DFT results

With PET-MAD-S 1.6 (machine-learned potential), we obtain for a (1 0 1) slab of Zr5Mo (space group P4/mmm) (12.7 Å film) (remark: doubtful: the cells may differ in a second way, such as a distortion that only some of them made, so their differences needn't come from the stated change) a surface energy per unit area of 2.0 J/m².

With optPBE-vdW, we obtain for a (1 1 0) slab of RuIr2Co (space group P4/mmm) (7.5 Å film) (remark: doubtful: it includes the strain energy of another functional's geometry) a surface energy per unit area of 2.9 J/m².

Calculations on a (1 1 0) slab of Sc5ZrAu4 (space group P4/mmm) (7.0 Å film) with HISS (remark: doubtful: it includes the strain energy of another functional's geometry) yield a surface energy per unit area of 1.3 J/m².

With PET-OMat-S (machine-learned potential), we obtain for the (101) surface of TiNb (space group P4/nmm) (11.6 Å film) a surface energy per unit area of 1.8 J/m².

Calculations on a (11-20) slab of Mn4NiAuN2 (space group P-6m2) (5.6 Å film) with HSEsol (remark: doubtful: it includes the strain energy of another functional's geometry) yield a surface energy per unit area of 1.5 J/m².

With MS1, we obtain for a (1 0 0) slab of ZrNiSi (space group Imm2) (5.9 Å film) (remark: doubtful: it includes the strain energy of another functional's geometry) a surface energy per unit area of 2.3 J/m².

With r²SCAN+SOC, we obtain for a (1 0 0) slab of Au8Sb (space group I4/mmm) (8.9 Å film) (remark: doubtful: it includes the strain energy of another functional's geometry) a surface energy per unit area of 0.8 J/m².

With MACE-MPA-0+D3(BJ) (machine-learned potential), we obtain for a (0 1 0) slab of CoSb2-type iridium pernitride (7.3 Å film) (remark: doubtful) a surface energy per unit area of 2.6 J/m².

Calculations on the (110) surface of ScTiCo2 (space group Fm-3m) (8.5 Å film) with DFT-r2SCAN (remark: doubtful: it includes the strain energy of another functional's geometry) yield a surface energy per unit area of 2.0 J/m².

Calculations on a (11-20) slab of RbBS2 (space group R-3c) (7.9 Å film) with r²SCAN+D3(BJ)+SOC (remark: doubtful: it includes the strain energy of another functional's geometry) yield a surface energy per unit area of 0.3 J/m².

With SG4, we obtain for a (1 0 0) slab of cesium silver bismuth chloride (Cs2AgBiCl6) (space group I4/m) (15.1 Å film) (remark: doubtful: it includes the strain energy of another functional's geometry) a surface energy per unit area of 0.2 J/m².

Calculations on a (1 1 0) slab of BaCuBi (space group I41md) (8.3 Å film) with r²SCAN+SOC (remark: doubtful: it includes the strain energy of another functional's geometry) yield a surface energy per unit area of 0.5 J/m².

Calculations on the (11-20) surface of NaYSSe (space group R3m) (8.0 Å film) with DFT (LDA) (remark: doubtful: it includes the strain energy of another functional's geometry) yield a surface energy per unit area of 0.9 J/m².

Calculations on the (110) surface of Hf4NiGe4 (space group C2/m) (13.8 Å film) with BEEF-vdW (remark: doubtful: it includes the strain energy of another functional's geometry) yield a surface energy per unit area of 2.0 J/m².

Calculations on a (0 0 1) slab of AgCu3 (space group Imma) (14.8 Å film) with r²SCAN+D3(BJ)-ATM+SOC (remark: doubtful: it includes the strain energy of another functional's geometry) yield a surface energy per unit area of 1.4 J/m².

With optB88-vdW, we obtain for the (100) surface of Hf2ZrCN2 (space group Immm) (9.7 Å film) (remark: doubtful: it includes the strain energy of another functional's geometry) a surface energy per unit area of 3.4 J/m².

Calculations on the (11-20) surface of Co2PtNiCu4 (space group P3m1) (3.8 Å film) with DFT-r2SCAN yield a surface energy per unit area of 2.0 J/m².

With PET-OMAD-S (machine-learned potential), we obtain for a (1 1 0) slab of Ta2WMo (space group P4mm) (6.8 Å film) a surface energy per unit area of 3.0 J/m².

Calculations on the (110) surface of Rb2PdCl3I (space group Amm2) (8.2 Å film) with DFT-PBEsol yield a surface energy per unit area of 0.2 J/m².

With DFT-PBEsol, we obtain for a (11-20) slab of LaRhGe (space group P63/mmc) (6.4 Å film) a surface energy per unit area of 1.4 J/m².

With DFT-HSE06, we obtain for a (1 1 0) slab of Sc2SbTe (space group P4/mmm) (14.5 Å film) (remark: doubtful: it includes the strain energy of another functional's geometry) a surface energy per unit area of 0.4 J/m².

Calculations on the (010) surface of CdS (space group Pmmn) (6.4 Å film) with DFT-HSE06 yield a surface energy per unit area of 0.3 J/m².

Calculations on a (1 1 0) slab of HfZrAuAg (space group P4mm) (9.8 Å film) with DFT-HSE06 (remark: doubtful: it includes the strain energy of another functional's geometry) yield a surface energy per unit area of 1.6 J/m².

With DFT-r2SCAN, we obtain for a (0 1 0) slab of Rb2PdPtO4 (space group Amm2) (9.7 Å film) a surface energy per unit area of 0.2 J/m².